DFT results

| Crystal | Space group | Method | Theoretical E_gap [eV] |
|---|---|---|---|
| triclinic V₂BaO₂F₈ | P1̄ | DFT-HSE06 | 5.61 |